rev-vdW-DF2 predicts that Mo(PF2)2(PF3)3 adsorbed on the Mo(110) surface (remark: a bond is so stretched that an adsorbate may be little more than its pieces; some starts fell apart, so it may be short-lived) has a shortest bond from adsorbate Mo to surface Mo of 2.66 Å, a shortest bond from adsorbate F to surface Mo of 2.25 Å, a shortest bond from adsorbate P to surface Mo of 2.32 Å, a longest F-P bond length within the adsorbate of 1.74 Å and a longest Mo-P bond length within the adsorbate of 2.45 Å.
rev-vdW-DF2 predicts that Mo(HCl)(NH2)Cl2 on Mo/N-terminated β-Mo2N(001) (remark: some starts fell apart, so it may be short-lived) has a shortest bond from adsorbate Mo to surface Mo of 2.31 Å, a shortest bond from adsorbate Cl to surface Mo of 2.46 Å, a shortest bond from adsorbate N to surface Mo of 2.13 Å, a longest Mo-Cl bond length within the adsorbate of 2.79 Å, a Cl-H bond length within the adsorbate of 1.31 Å and a Mo-N bond length within the adsorbate of 2.11 Å.